1. hydroxylated anatase TiO$_{2}$(001) surface (4.7 terminal OH/nm²), O atom (in C4H11O3Ti; bonded to C and Ti) of the adsorbed product of the step O-Ti(OEt)3* + H2O → O-Ti(OH)(OEt)2* + EtOH (earlier: Ti(OEt)4 monomer binds at O-H and loses OEt as EtOH), areal coverage of 0.78 per square nanometer: r2SCAN on r2SCAN+rVV10 geometries (remark: the real surface's full reconstruction is left out; the product may have lower forms) Bader charge of O (ground state) -1.11 e, Bader charge of O (with the core hole, counting its charge) -0.68 e, adsorbate's gain of Bader electrons with the core hole (which overstates the charge transfer) 0.27